Simulation summary

Formula, System, Method, Remark, Reduction of the lattice thermal conductivity at 300 K [%], Added thermal resistivity at 300 K [m K/kW]
4H-carborundum, "Li dopant on a C site (LiC), 4H, C(k) site, q = -1, off-center Li (vacancy-interstitial-like), no phonon-carrier scattering, n_def = 1×10²⁰ cm⁻³, orientational average", PBEsol (partly with r²SCAN force constants) + T-matrix and Boltzmann transport, "the same calculation in r2SCAN missed its lab check on dopants that give free carriers; the defect's scattering is probably a little low; from a small supercell, whose images affect the defect strongly", 57, 3.2